Calculated properties

| compound | space group | functional | ΔE(VB1–VB2) [eV] |
|---|---|---|---|
| langasite-type Ga2Ba3Ge4O14 | - | r2SCAN | 0.00 |
| LiRb2PBr6 | Fm-3m | r2SCAN+rVV10 | 0.41 |
| In2ZnTe2Se2 | P1 | r2SCAN+rVV10 | 0.13 |
| Zr2SrBaO6 | P4/mmm | r2SCAN | 0.00 |
| Hf2RbBr9 | P2/c | r2SCAN+rVV10 | 0.00 |
| Li8Sb2Po | Immm | r2SCAN | 0.00 |
| KSm(SO4)2·H2O | P21/c | r2SCAN | 0.00 |
| TiHfBa2O6 | P4mm | r2SCAN | 0.15 |
| Mg2CuLaSe4 | Cmcm | r2SCAN | 0.00 |
| Bi4PaHoSr2 | P2/m | r2SCAN+rVV10 | 0.00 |
| γ-sulphur | P2/c | r2SCAN+rVV10 | 0.06 |
| IrTlBr6 | C2/m | r2SCAN+rVV10 | 0.18 |
| Tb2NdNa3S6 | C2/m | r2SCAN | 0.00 |
| K2Cd2Te2S | C2/m | r2SCAN+rVV10 | 0.01 |
| CaThCl6 | R-3 | r2SCAN+rVV10 | 0.00 |
| Mg3K2Cl8 | C2/m | r2SCAN+rVV10 | 0.01 |